Computed values

Calculations on InGaZnO4 (R3m) with Nb on 11.1% of the Zn sites (1.4×10²¹ cm⁻³) (crystal with Ga and Zn in separate layers, periodic array of neutral dopants, at the undoped r2SCAN lattice, no spin-orbit coupling) with LAK on r2SCAN geometries (remark: not checked against measurements) yield an unfolded spectral weight at the Fermi level of 82 %, a projection of the band onto Nb atoms at the Fermi surface of 10 % and a percentage contribution of the replaced atom to the undoped band at the Fermi level of 0.9 %.

Calculations on the etch step (*Si)2(*SiCl)SnCl + HCl(g) → (*Si)2SnCl2 + *SiHCl (HCl breaking the Sn-Si dimer bond; Sn in place of the reacting Si atom) on Si(100)-(2×1), with one Cl on each dimer atom (1.18 nm² cell) with r2SCAN+rVV10 yield a transition-state shift in the cell's outward dipole moment, referenced to the surface before the step of -0.13 e Å, a Hirshfeld charge at the saddle point on the Sn atom taking part in the reaction of 0.32 e, a Hirshfeld charge at the saddle point on the Si atom taking part in the reaction of 0.12 e, a Hirshfeld charge at the saddle point on the Cl atom taking part in the reaction of -0.18 e, a Hirshfeld charge at the saddle point on the H atom taking part in the reaction of -0.04 e and a shift in the cell's outward dipole moment in the adsorbed-product state, referenced to the surface before the step of -0.04 e Å.

With DFT (PBEsol), we obtain for the fcc Cu(111) / bcc W(110) junction (listed from the bottom up, matched at 10:8 surface cells, strained by up to 1.2%, each crystal's close-packed rows turned from the last one's by 6°) (remark: the same calculation in r2SCAN missed its lab check; an idealized interface) a work of adhesion between lower Cu and upper W of 4.05 J m⁻².

With r2SCAN-D4//PBE0-D3(BJ), we obtain for the gas-phase reaction Si(nBu)F3 → SiHF3 + C4H8 (C4H8: 1-butene) (remark: not checked against measurements) an enthalpy of activation at 298 K (one step) of 308.1 kJ/mol.

With DFT (r2SCAN), we obtain for an O atom (bonded to 1 In and 2 Zn; 1.66 Å from the defect) at an O vacancy (charge +2; the missing O was bonded to 1 In, 1 Ga and 1 Zn; nearest metals In at 1.7 Å, Zn at 2.1 Å, Zn at 3.0 Å, Ga at 3.1 Å and Ga at 3.4 Å) in InGaZnO4 (amorphous) (remark: not checked against measurements; a learned potential made the glass; includes a lasting rearrangement of the glass; without the cell's charged background, about 0.2 eV higher per unit of positive charge; with the core hole its sign may differ) an O 1s BE shift (initial state only) vs. mean O BE of the defect-free film of -0.12 eV and an initial-state O 1s core-level binding energy shift relative to the same atom in the defect-free structure of 0.19 eV.

Calculations on interstitial O in a non-crystalline In-Ga-Zn mixed oxide (In:Ga:Zn = 1:4:1 by moles of metal) (at a site where it rests at charge 0 as a peroxide ion, with O bonded to Ga at 2.03 Å, Ga at 2.10 Å, and O bonded to Zn at 2.03 Å, In at 2.17 Å, In at 2.25 Å) with hybrid DFT (HSE06) (remark: a learned potential made the glass; not checked against measurements, and a related check on crystals missed; the RPA puts such levels lower in energy; one site in one model) yield a transition level ε(2−/0) measured down from the CBM of 1.48 eV.

With r2SCAN+rVV10//rev-vdW-DF2, we obtain for the reaction IrCp(CO)2* → IrCp(CO)* + CO* on Si-terminated IrSi(011) (axes b < a < c) (remark: this method puts whole depositions too far uphill) a reaction energy relative to isolated adsorbed species, without coadsorbate interactions of -0.25 eV.

Calculations on AuPb3 (I-42m) (r2SCAN structure) with r2SCAN + Boltzmann transport with a constant relaxation time (remark: this method missed its lab check on Hall coefficients for a constant mean free path; a component's sign depends on the scattering that is assumed) yield an ordinary Hall effect (OHE) coefficient in a weak a-axis magnetic field at 295 K (negative for electrons) of 2.65 ×10⁻¹⁰ m³/C, a low-field ordinary Hall coefficient RH at 295 K for B ∥ c of 2.96 ×10⁻¹⁰ m³/C and an ordinary Hall effect (OHE) coefficient averaged over orientations at 295 K (weak field, negative for electrons) of 2.75 ×10⁻¹⁰ m³/C.

Calculations on substitutional W on the Hf site in HfN (Fm-3m) with RPBE on r2SCAN geometries (remark: not checked against measurements) yield a dissolution energy of W with elemental bulk W and Hf as reference states of 3.47 eV.

Calculations on ferroelectric Pca21 HfO2 with the La_Hf–V_O pair at a head-to-tail 90° (011) domain wall (a twin that exchanges b and c, by the operation (a,c,b), charge +1, defect at (0, 0, 0) and (0.25, -0.25, -0.25) of the non-polar parent's cell, 3-fold O site, one defect per 74 Å² of wall) with r2SCAN+rVV10 (remark: not checked against measurements; the periodic cell distorts the wall's potential step; the wall slides freely from some places; uncorrected for its images' field, which can attract the wall) yield an E_bind (defect–wall, positive when attractive) of 0.683 eV.

Calculations on the CdI + I channel of gas-phase CdI2 dissociation with r2SCAN-D4//ωB97X-D3(BJ) (remark: not checked against measurements) yield a bond dissociation energy D_0 of 2.84 eV.

Calculations on the aqueous conversion of [Ga(C2H5O7P2)(OH)(H2O)2]⁻ (trigonal bipyramidal, singlet, ligand bound by 2 phosphoryl O, protonated at alcohol O and phosphoryl O) to [Ga(C2H6O7P2)(OH)2(H2O)]⁻ (trigonal bipyramidal, singlet, ligand bound by 2 phosphoryl O, protonated at alcohol O and phosphoryl O ×2) (balanced by liquid water; ligand, in any protonation state: 1-hydroxyethane-1,1-diphosphonate) with LC-ωPBE-D3(BJ)/SMD//B3LYP-D4 with no outer waters (remark: not checked against measurements) yield a standard-state Gibbs free energy change (25 °C) of 6.5 kJ/mol.

Calculations on substitutional O on the P site in zinc-blende InP (F-43m) (net spin 0 μB at charge +1 and 1 μB at charge 0) with hybrid DFT (HSE06) (remark: such energies were too low in their lab check) yield a vertical PL energy, conduction band electron captured by the defect at q = +1 of 0.09 eV, a vertical photoionization energy for electron emission from charge state 0 of 0.33 eV, a photon energy of vertical emission on hole capture at charge 0, if radiative of 1.02 eV and an optical ionization energy (vertical) for hole detrapping from charge +1 of 1.26 eV.

With HSE06 on r2SCAN geometries, we obtain for a Zn atom (bonded to 3 O at 1.88 to 1.98 Å) in amorphous phase of In-Ga-Zn-O with 2:2:1 cation stoichiometry (defect-free, quenched sample 3) (remark: such values missed their lab check; a learned potential made the glass) a C_Q(⁶⁷Zn) of 47.1 MHz.

Calculations on interstitial O in bixbyite In2O3 (Ia-3) (charge -1, spin 1/2, about C1 symmetry, nucleus: In with 7 O at 2.18 to 2.43 Å, 2.43 Å from the atom with the most spin) with DD-PBE0 on HSE06 geometries (remark: this charge is never the stable one) yield a ¹¹⁵In nuclear quadrupole coupling constant of 132 MHz and a local spin population from Voronoi analysis of -0.003 electrons.

Calculations on Rh-site S at the (111) ISF in Rh (Fm-3m) with DFT (r2SCAN) yield a Bader charge on S at the site closest to the fault plane of -0.32 e, a nearest-neighbor distance of S on the site nearest the fault plane of 2.319 Å, a net atomic charge of S from Bader analysis, far from the fault of -0.33 e, a nearest-neighbor distance of S far from the fault of 2.335 Å and a relaxation volume far from the fault of 2.1 Å³.